{"formula": "post-perovskite Fe2O3", "sg": "Cmcm", "case": "wavelength: 193", "xc": "DFT-HSE06", "refractive index n at 193 nm from the HSE06 band structure": 2.09, "HSE06 birefringence at 193 nm": 0.508}